Calculated properties

rev-vdW-DF2 + harmonic transition-state theory gives inward hopping of B at the W (100) facet (1.2 B atoms/nm², from its most stable site up to 2.15 Å deep to that 2.15 to 4.3 Å deep) (remark: not checked against measurements; a host atom moved far off its site; a lower route may have been missed) a rate constant at 200 °C expressed as log₁₀(k/s⁻¹) of -22.3, a rate constant at 300 °C expressed as log₁₀(k/s⁻¹) of -16.2 and a rate constant at 400 °C expressed as log₁₀(k/s⁻¹) of -11.9.

ωB97M-V/SMD//B3LYP-D4 with 12 explicit outer waters plus a DLPNO-CCSD(T) correction found without them gives the acid dissociation [Au(C3H3O4)(H2O)] ⇌ [Au(C3H3O4)(OH)]⁻ + H⁺ in water (ligand, in any protonation state: malonate) (remark: the same calculation in ωB97M-V/SMD missed its lab check; the method's mean absolute error on like measurements is 1.9 log units) a pKa value at 25 °C of 5.2.

r²SCAN+rVV10//rev-vdW-DF2 gives the dissociation of adsorbed AlH(CH3)2 into adsorbed AlH(CH3) and CH3 on the Al/Sc-terminated Al3Sc(111) surface bearing 2.5 acetylacetonate (acac) per nm² (2.03 nm² cell, acac: acetylacetonate) (remark: this method puts whole depositions too far uphill) a surface reaction energy ΔE, each adsorbate in its own cell of -0.67 eV.

LAK on r²SCAN geometries gives an O atom (bonded to 3 Ga at 1.85 to 2.06 Å) in amorphous oxide of Ga and Zn in the atomic ratio 5:1 (defect-free, quenched sample 4) (remark: such values missed their lab check; a learned potential made the glass) a ¹⁷O NMR quadrupolar coupling parameter C_Q of 5.00 MHz.

r²SCAN on r²SCAN+rVV10 geometries predicts that a free-standing Hf0.5Zr0.5O2 slab (parent phase: polar orthorhombic Pca21, orientation: (100), cation layers: 6) (polar axis c, Hf and Zr in alternate planes, with 1 HF taken up on each face per 26 Å² cell) (remark: not checked against measurements; the bare film is only metastable) has an E_ads per HF on the clean slab (negative if exothermic) of -2.410 eV.

rev-vdW-DF2 gives SiH3SiHSiH3 adsorbed on Si-terminated CoSi2(111) precovered with 2.7 Me-amd per nm² (1.49 nm² cell, Me-amd: N,N'-dimethylacetamidinate) (remark: the layer has a lower arrangement that the search missed) a Bader charge on the adsorbate (net) of -0.26 e, an adsorbate-induced work function change of 0.61 eV and a maximum harmonic vibrational wavenumber of the adsorbate of 2147 cm-1.

DFT-r2SCAN predicts that V_O+NH near the interface of amorphous SiO2 on amorphous InGaZnO4 (2.2 Å into the amorphous InGaZnO4 from interface 1) (remark: one site in one model; a metastable level in HSE06; the glass itself may hold the carrier; the passivant doesn't stay bonded at the defect; the defect moves or rebonds away from this site; includes a wider rearrangement of the stack; the same calculation in HSE06 missed its lab check) has a +3/+2 CTL referenced to the VBM of amorphous InGaZnO4 of 0.72 eV.

r²SCAN ΔSCF gives a Ga atom (neighbours O at 1.83, 1.89 and 1.90 Å; H at 1.62 Å; nearest metal Zn at 2.85 Å; 1.62 Å from the defect) at an O vacancy holding one H (charge +1; as H on metal; the missing O was bonded to 2 Ga and 2 Zn; nearest metals Ga at 1.8 Å, Ga at 2.1 Å, Zn at 2.4 Å, Zn at 2.4 Å and Zn at 3.5 Å) in amorphous oxide of Ga and Zn in the atomic ratio 1:1 (remark: not checked against measurements; a learned potential made the glass; without the cell's charged background, about 0.2 eV higher per unit of positive charge) a XPS chemical shift ΔE_b of the Ga 2p level relative to its mean in the defect-free film of 0.23 eV.